According to r2SCAN, Ga2CuIr3Mg3 in P-62m has a formation energy relative to the convex hull of 89 meV per atom.

At the r2SCAN with HSE06 band edges level, the point defect Cu(i) in NbCuO3 in P21/c (growth conditions giving the lowest defect formation energy) shows a ΔEf(q = +2) with the Fermi energy at the VBM of 0.19 eV.

At the r2SCAN level, Ni2GdO4 in Fd-3m shows a spin-wave stiffness of 100 meV Å² and an exchange stiffness constant of 4.8 pJ/m.

At the r2SCAN+rVV10 level, Bi6IrRu in C2/m shows a principal component of the electric field gradient at the iridium site of 2.56 ×10²¹ V/m² and an electric field gradient asymmetry η at the iridium nucleus of 0.05.

According to r2SCAN, AuY3C2 in P63/mmc has a principal component of the electric field gradient at the gold site of 8.99 ×10²¹ V/m², an electric field gradient asymmetry η at the gold nucleus of 0.00, an absolute value of eQV_zz/h at the gold nucleus of 119 MHz and a position of the highest-frequency peak in the gold NQR spectrum of 59.5 MHz.

At the r2SCAN with HSE06 band edges level, the point defect Al(Be) in BeZn3O4 in Pmn21 (remark: further charges may be stable) shows a charge-state transition level (1+/0) referenced to the VBM of 3.43 eV.

At the r2SCAN with HSE06 band edges level, the point defect C(O) in CaAs2O6 in P-31m (growth conditions giving the lowest defect formation energy) (remark: further charges may be stable) shows a ΔEf(q = +2) with the Fermi energy at the VBM of 0.12 eV.

According to r2SCAN, Ir2RuZr3 in Cmmm has a principal component of the electric field gradient at the ruthenium site of 0.77 ×10²¹ V/m², an electric field gradient asymmetry η at the ruthenium nucleus of 0.43, an absolute value of eQV_zz/h at the ruthenium nucleus of 8.56 MHz, a position of the highest-frequency peak in the ruthenium NQR spectrum of 2.48 MHz, a principal component of the electric field gradient at the iridium site of 5.79 ×10²¹ V/m² and an electric field gradient asymmetry η at the iridium nucleus of 0.04.

According to r2SCAN, the Mössbauer hyperfine parameters of 193Ir in Pd2IrPa in P4/mmm has a ΔEQ(Ir) of -3.25 mm/s, a principal component of the electric field gradient at the iridium site of -21.1 ×10²¹ V/m² and an electric field gradient asymmetry η at the iridium nucleus of 0.00.

According to r2SCAN+SOC, CrRh4ZnGa2 in P4/mmm has a Cr orbital moment for magnetization along the c axis of 0.008 Bohr magnetons, a Rh orbital moment for magnetization along the c axis of -0.007 Bohr magnetons, a μ_orb of Cr (spins ∥ b) of 0.002 Bohr magnetons and a μ_orb of Rh (spins ∥ b) of -0.008 Bohr magnetons.

According to HSE06+SOC, holes in zinc sulphide in P3m1 has a (S²σ/τ)_max at T = 300 K subject to abs(S) ≥ 100 μV/K of 10 ×10¹⁰ W/(m K² s).

At the r2SCAN level, VCaOS2 in C2/m shows a Fermi velocity vF (rms) of 2.58 ×10⁵ m/s, a ρ0λ product of 113 ×10⁻¹⁶ Ω m² and a lowest Drude plasma frequency of 0.74 eV.

At the r2SCAN+SOC level, Co3Cr in I4/mmm shows a magnetic anisotropy energy density of -0.16 MJ/m³ and a MCA energy of -0.011 meV per magnetic atom.

According to GW (G0W0 from r2SCAN), marcasite-type iron diselenide has a calculated direct band gap of 1.32 eV, a quasiparticle residue at the top of the valence band of 0.71, a Z_CBM of 0.67, a bandgap calculated with spin–orbit coupling (SOC) of 0.88 eV and a calculated lowest direct energy gap with spin–orbit effects of 1.34 eV. Measurements on it find a band gap of 1.0 eV (orthorhombic).

According to r2SCAN, Pt2IrRh2Co2 in C2/m has an electric field gradient asymmetry η at the rhodium nucleus of 0.84.

At the HSE06+SOC level, holes in SnGe4Te4Se in R3m shows a highest power factor normalised by the relaxation time at 300 K of 16 ×10¹⁰ W/(m K² s), a highest power factor normalised by the relaxation time at 600 K of 47 ×10¹⁰ W/(m K² s) and a highest power factor normalised by the relaxation time at 900 K of 82 ×10¹⁰ W/(m K² s).

According to GW (G0W0 from HSE06), Sn2Cd2Sb3As in C2 has a calculated direct band gap of 0.16 eV.

At the r2SCAN+SOC level, CuPtNiFe in I-4m2 shows a magnetic anisotropy energy density of 1.72 MJ/m³, a MCA energy of 0.27 meV per magnetic atom, a μ₀H_a of 4.4 T, a magnetic hardness parameter κ of 1.51 and a theoretical limit of the magnetic energy product (BH)_max of 187 kJ/m³.

According to r2SCAN, TaZr/a-SiO2 (remark: a learned potential made the glass; the effective work function missed its lab check) has a work of adhesion Wad for rigid separation of 2.447 J/m2.

According to r2SCAN, the Mössbauer hyperfine parameters of 193Ir in Sn3PtIr2Y3 in P-62m has a ΔEQ(Ir) of 6.62 mm/s, a principal component of the electric field gradient at the iridium site of 42.9 ×10²¹ V/m² and an electric field gradient asymmetry η at the iridium nucleus of 0.00.

According to r2SCAN, the Mössbauer hyperfine parameters of 193Ir in Ir2Zr2Mg in P4/mbm has a ΔEQ(Ir) of 1.54 mm/s, a principal component of the electric field gradient at the iridium site of 10.0 ×10²¹ V/m² and an electric field gradient asymmetry η at the iridium nucleus of 0.08.

According to r2SCAN with HSE06 band edges, the point defect La(Ba) in BaGeTeO6 in P312 (growth conditions giving the lowest defect formation energy) has a midgap formation energy of -0.08 eV.

At the r2SCAN+rVV10 with HSE06 band edges level, the BaTe(100) [Fm-3m]/PbS(111) [Fm-3m] interface (remark: this method missed its lab check) shows a conduction band discontinuity ΔEc (positive if higher in BaTe) of 1.06 eV.

At the r2SCAN+SOC level, SnBi4S7 in P-3m1 (remark: The undoped crystal's own electrons and holes change the coefficient by 10 μV/K or more up to 10¹⁸ per cm³ at 300 K, up to 10²⁰ at 600 K and up to 10²⁰ at 900 K, and the second set's often at heavier doping and lower temperature too. Those values, of which some even have their sign reversed, hang on the gap, and on giving electrons and holes the same relaxation time. r2SCAN usually makes a gap too narrow. HSE06 gives these bands a gap of 0.50 eV) shows a Seebeck coefficient along c at zero doping and T = 300 K of 371 uV/K and a Seebeck coefficient along c at zero doping and T = 600 K of 340 uV/K.